First-principles data

At the optB86b-vdW level, NiSe2 in Pbca (remark: doubtful: it includes the strain energy of another functional's geometry) shows a total energy with respect to the pyrite-type structure of 1.84 meV per atom.